Simulation summary

ZnSnN2 (Ima2), on the lattice of ZnGeN2
functional: revPBE+D3(BJ)
remark: doubtful
density of electronic states g(E) within roughly 0.2 eV on either side of the Fermi level: 0.095 states/eV per atom

rutile ruthenium dioxide
functional: DFT (PBE)
density of electronic states g(E) within roughly 0.2 eV on either side of the Fermi level: 0.565 states/eV per atom